NH* on Al/Ni-terminated NiAl(110) precovered with 10.7 O*/nm², 0.94 nm² of surface per periodic cell by rev-vdW-DF2 (remark: the surface itself rearranges; the layer rearranges into a higher form than its reference, and a lower one may exist) -> d(N_ads–Al_surf), shortest 1.80 Å, d(N_ads–Ni_surf), shortest 1.98 Å, r(N–H) within the adsorbate 1.03 Å